scalar-relativistic MP2 predicts that an isolated system of one neutral arsenic atom and one neutral barium atom (most stable electronic state found, E = 0 for the dissociated atoms) (remark: not checked against measurements) has an interaction energy ΔE_int at 2.4 Å of -0.707 eV.

B3LYP-D4/C-PCM predicts that Si cluster model SiH(SiH3)2-H undergoing Si-H oxidation by Cl2 in water (oxidation by a one-step mechanism, 1 mol dm⁻³ etchant, 3 explicit water molecules added) (remark: this method missed its lab check) has a Gibbs free energy increase at 25 °C between the two points that define the ωB97M-V barrier of 50.0 kJ/mol.

scalar-relativistic LDA gives an isolated system of one neutral aluminum atom and one neutral tungsten atom (most stable electronic state found, E = 0 for the dissociated atoms) (remark: not checked against measurements; lacks spin-orbit coupling, which matters here) an interaction energy ΔE_int at 0.9 Å of 174.0 eV, an interaction energy ΔE_int at 1 Å of 111.5 eV, an interaction energy ΔE_int at 1.1 Å of 71.05 eV, an interaction energy ΔE_int at 1.2 Å of 45.16 eV, an interaction energy ΔE_int at 1.3 Å of 28.82 eV and an interaction energy ΔE_int at 1.4 Å of 18.40 eV.

hybrid DFT (HSE06) gives Ag1 Cd1 Sb1 (F-43m, No. 216) (structure optimized with r2SCAN) (remark: without dispersion, so weakly bound layers or chains may lie too far apart) a ρ₀ × λ, isotropic constant electron mean free path of 19.2 ×10⁻¹⁶ Ω m².

r2SCAN + defect scattering theory gives interstitial Al in Al2Sc (Fd-3m) (remark: not checked against measurements; a host atom left its site as it relaxed) a specific residual resistivity (dilute limit) of 25.0 μΩ cm per at.%.

DFT-PBEsol gives polar orthorhombic (Pca21) ZrO2 with La on 6.25% of the cation sites and compensating vacancies on 1.56% of the O sites ((111) epitaxial film, -2% biaxial strain, alloy modeled by one Zr30La2O63 SQS) (remark: not checked against measurements) a calculated band gap (counting any defect levels) of 3.54 eV.

CCSD(T)//ωB97X-D3(BJ) predicts that the gas-phase dissociative ionization e⁻ + ZrCl2(OMe) → ZrCl(OMe) + Cl⁺ + 2 e⁻ (remark: not checked against measurements; a ground state's spin is unsure) has an Eth (thermochemical, 0 K) of 18.31 eV.

HSE06 ΔSCF on r2SCAN geometries predicts that a complex of H at an interstitial site and As at the Si position (H_i–As_Si) in low quartz (silicon(IV) oxide) (charge 0, atom: Si with 4 O at 1.60 to 1.63 Å, 2.2 Å from the defect) (remark: such values missed their lab check; the frozen core may make Si's shifts 10 to 20% too large) has a binding-energy shift of the Si 2p photoemission peak from its position in the defect-free material of -0.51 eV.

ωB97X-D3(BJ) gives gaseous TiCl3(OCH2CF3) (name: trichloro(2,2,2-trifluoroethoxo)titanium) a zero-point vibrational energy (ZPVE) of 1.430 eV.

harmonic transition-state theory on rev-vdW-DF2 predicts that the reaction SiF2CH3* → CH3* + SiF2* on Si-terminated tetragonal MoSi2(112) (remark: this method missed its lab check on barriers; only an estimate, as no saddle converged) has a log10(k1/s⁻¹), forward step, T = 200 °C of 3.2, a log10(k1/s⁻¹), forward step, T = 300 °C of 4.7, a log10(k1/s⁻¹), forward step, T = 400 °C of 5.7 and a log10 of the site-normalized backward rate constant in s⁻¹ at unit coverages, 300 °C of 4.3.

PBE0-D3(BJ)//ωB97X-D3(BJ) predicts that the gas-phase dissociative electron attachment e⁻ + PCl2(NHMe) → PCl(NHMe) + Cl⁻ (remark: not checked against measurements) has an Eth (thermochemical, 0 K) of -0.03 eV.

transition-state theory on rev-vdW-DF2//r2SCAN+rVV10 predicts that the reaction (O)2Zr(C5H5)(NMe2)* + H2O → (O)2Zr(C5H5)(OH)* + HNMe2 (co-reactant's ligand exchange; following O-H* + ZrCp(NMe2)3 → O-Zr(C5H5)(NMe2)2* + HNMe2 and then O-H* + O-Zr(C5H5)(NMe2)2* → (O)2Zr(C5H5)(NMe2)* + HNMe2; the grafted Zr is bonded to three O of the surface) on hydroxylated m-ZrO2(-111), OH_br density = 4.5 nm⁻² (br = bridging) (in-plane supercell area 1.33 nm²) (remark: r2SCAN+rVV10 missed its lab check on barriers) has a log10 of the number of barrier crossings per second per free site from the gas at 1 Torr, 200 °C of 4.2, a log10 of the number of barrier crossings per second per free site from the gas at 1 Torr, 300 °C of 3.9, a log10 of the number of barrier crossings per second per free site from the gas at 1 Torr, 400 °C of 3.7, a log10 of the rate coefficient in s⁻¹ for crossing the barrier out of the adsorbed state at 100 °C of 2.8, a log10 of the rate coefficient in s⁻¹ for crossing the barrier out of the adsorbed state at 200 °C of 5.1 and a log10 of the rate coefficient in s⁻¹ for crossing the barrier out of the adsorbed state at 300 °C of 6.5.

r2SCAN ΔSCF gives a complex of F at an interstitial site and an As substitutional (F_i–As_Ge) in germanium (at the measured lattice, charge 0, atom: F with 4 Ge at 2.02 to 2.52 Å, part of the defect) (remark: such values missed their lab check, which had only other elements; one k-point can split like atoms by about 0.3 eV) a F 1s XPS chemical shift vs. interstitial F (q = -1) of 0.99 eV, an initial-state term of ΔEB(F 1s) (reference: interstitial F, defect charge -1) of 0.88 eV and a final-state component of the F 1s CLS (vs. F_i with q = -1) of 0.11 eV.

r2SCAN+rVV10 predicts that H2 adsorbed on clean TiC (100) facet (in-plane cell area 1.21 nm²) has a shortest hydrogen–titanium distance, from the molecule to the surface of 2.24 Å and a Q_Bader(adsorbate) of -0.02 e.

HSE06 ΔSCF on r2SCAN geometries predicts that an In atom (neighbours O at 2.15, 2.16, 2.19, 2.20, 2.24 and 2.54 Å; nearest metal Zn at 3.18 Å; 3.71 Å from the defect) at interstitial H (charge +1; as a hydroxyl; nearest metals In at 2.5 Å, In at 2.7 Å, In at 2.7 Å, Zn at 2.8 Å and Zn at 2.9 Å) in amorphous indium-zinc oxide (1:1 In:Zn) (remark: not checked against measurements; a learned potential made the glass; includes a lasting rearrangement of the glass; without the cell's charged background, about 0.2 eV higher per unit of positive charge) has an In 3d core-level binding energy shift relative to the In average in the defect-free film of -0.01 eV.

scalar-relativistic CCSD(T) gives an isolated pair of neutral H and He atoms (lowest electronic state found, relative to the separate atoms) (remark: not checked against measurements) an interaction energy ΔE_int at 2 Å of 0.092 eV and an interaction energy ΔE_int at 2.2 Å of 0.045 eV.

r2SCAN with a full core hole gives an O atom (neighbours Ga at 1.89 Å (which has 4 O), Ga at 1.90 Å (3 O), Zn at 2.05 Å (4 O), Zn at 2.37 Å (4 O); 2.36 Å from the defect) at an O vacancy (charge 0; the missing O was bonded to 1 In, 1 Ga and 2 Zn; nearest metals Ga at 1.7 Å, In at 1.9 Å, Zn at 2.4 Å, Zn at 2.9 Å and Zn at 2.9 Å) in amorphous In-Ga-Zn oxide (In:Ga:Zn = 3:1:2) (1 eV broadening, energy scale calibrated to ZnO's measured peak) (remark: such values missed their lab check; a learned potential made the glass; includes a lasting rearrangement of the glass) an oxygen K-edge XAS onset (0.25 Mb cross-section threshold) of 532.60 eV, an E_centroid (O K-edge XAS, 528–548 eV) of 538.52 eV, a X-ray absorption peak energy Ep (O K edge, 1st of 3 peaks) of 534.7 eV, a photon energy of O K-edge absorption peak 2 of 3 of 537.2 eV and an oxygen K-edge NEXAFS peak position (3rd peak out of 3) of 546.6 eV.

rev-vdW-DF2 gives the band of the twist of NH2 bonded to two Si (mixed with the Mo-N stretch of N bonded to Mo and Si; one mode per cell) at the reacting site before the step N-MoCl4* + NH3 → N-MoCl3(NH2)* + HCl (earlier: MoCl5 binds at N-H and loses Cl as HCl; one surface proton had also moved) on β-Si3N4(0001) with surface densities of 6.0 nm⁻² for NH2 and 6.0 nm⁻² for NH (1.5 nm² per periodic cell) (remark: such values missed their lab check in r2SCAN+rVV10) a harmonic frequency of 1107 cm-1.

r2SCAN+rVV10 predicts that the reaction H* + H* → H2(g) (recombinative desorption) at two top atoms that surface each other across a trough (Ge-H and Ge-H) on H-covered Si(110) (1.25 nm² cell) has a transition-state interatomic distance of the H–H bond made in the reaction of 0.77 Å, a TS bond length of the shorter of the two Ge–H bonds that are cleaved of 2.49 Å, a R(Ge-H) in the transition-state geometry, longer of the two bonds broken of 2.51 Å and a lower bound on the imaginary frequency of the transition state of 266 cm-1.

r2SCAN+rVV10 gives a 2-atom Al cluster on bare NiSi(010), in the setting Pnma, whose b is the shortest axis (lowest form found, including any reaction with the surface) (remark: may include a change of the surface itself; it reacts with the surface, and a lower structure may well be missing; the thin slab distorts; the surface is metastable, as it has a lower form) a shortest Al-Al distance in the cluster of 3.12 Å, a distance to the nearest surface Ni atom of 2.35 Å, an overall charge state of the cluster from Bader charge analysis of 3.06 e, a Hirshfeld net spin population N↑ − N↓ of the cluster of 0.0 μ_B and a cluster–substrate binding energy excluding the relaxation of the detached cluster (positive = bound) of 7.41 eV.

r2SCAN+rVV10 gives La-Nb co-doped m-HfO2 (P21/c), 6.25 cat% La and 6.25 cat% Nb (0 GPa, Hf28La2Nb2O64 quasirandom supercell, single configuration) an effective coordination number of La of 6.7, an average first-shell bond length of La of 2.348 Å, an effective coordination number of Hf of 6.7, an average first-shell bond length of Hf of 2.129 Å, an effective coordination number of Nb of 6.4 and an average first-shell bond length of Nb of 2.042 Å.

PBEsol ΔSCF on r2SCAN+rVV10 geometries predicts that a C atom (in C3H9Si; bonded to 3 H and Si) of reacted SiMe3Cl (split into C3H9Si (on W) and Cl (on W)) on clean W(110) (θ = 0.88 nm⁻²) (remark: not checked against measurements; other products may be lower) has a C 1s CLS (reference: C bonded to 3 H and Si in gaseous SiMe3Cl, adsorbate-free surface WF added) of -1.48 eV.

DFT (LDA) predicts that Hf0.5Zr0.5O2 in the monoclinic P21/c phase with cation-site fractions of 12.5% La and 6.25% Ge and a compensating O-site vacancy fraction of 3.12% (0 GPa, Hf13Zr13La4Ge2O62 quasirandom supercell, single configuration) (remark: not checked against measurements) has a relative energy with respect to the ferroelectric Pca2_1 phase of 7.7 meV per formula unit.

r2SCAN+rVV10 predicts that single Sn atom on free-standing monolayer 1H-WSe2 with a V_WSe3 vacancy complex (one W and three neighbouring Se, cut from the upper face) (landing site for approach from below) (remark: this method missed its lab check) has a Δz from the sheet mid-plane (positive upward) of -1.98 Å.